First-principles data

According to BEEF-vdW, Cr₂CoGa₂ [I4/mmm] has a net magnetization of 0.0 μB/atom.

At the r2SCAN meta-GGA level, Mg₃ScAlN₄ [C2/c] shows a net magnetization of 0.0 μB/atom.

According to B3LYP, Tl₂WO₆ [P321] has a net magnetization of 0.0 μB/atom.

At the r2SCAN meta-GGA level, Zn₃In₂N₄ [P3m1] shows a net magnetization of 0.0 μB/atom.

At the r2SCAN meta-GGA level, MgAu [I4₁/amd] shows a net magnetization of 0.0 μB/atom.

At the r2SCAN meta-GGA level, Ti4CoIr [P3m1] (remark: the magnetic order is undecided) shows a net magnetization of 0.3 μB/atom.

At the r2SCAN meta-GGA level, V₂Ni₂In [P4/mbm] shows a net magnetization of 0.0 μB/atom.

According to r²SCAN+rVV10, InSn₂As [R3m] has a net magnetization of 0.0 μB/atom.